Benchmark for SbTe (P-3m1)

Lattice constant c
- calculated, DFT-PBEsol: 23.32 Å
- calculated, rev-vdW-DF2: 23.76 Å
- calculated, rVV10: 24.17 Å
- calculated, r2SCAN+rVV10: 24.24 Å
- calculated, r2SCAN+D3(BJ): 24.11 Å
- calculated, PBE+D3(BJ): 23.34 Å
- lab: 23.9 Å (BiSe type)

Lattice constant a
- calculated, PBE+D3(BJ): 4.295 Å
- calculated, rev-vdW-DF2: 4.34 Å
- calculated, rVV10: 4.407 Å
- calculated, DFT-PBEsol: 4.296 Å
- calculated, r2SCAN+rVV10: 4.305 Å
- calculated, r2SCAN+D3(BJ): 4.297 Å
- lab: 4.26 Å (BiSe type)